Simulation summary

r²SCAN run on an O vacancy with added S near the interface of amorphous HfO2 on amorphous InGaZn4O7, 0.2 Å into the amorphous HfO2 from interface 1 (remark: one site in one model; shallow levels aren't counted; includes a wider rearrangement of the stack) finished: stable charge state across the a-InGaZn4O7 band gap = 4 e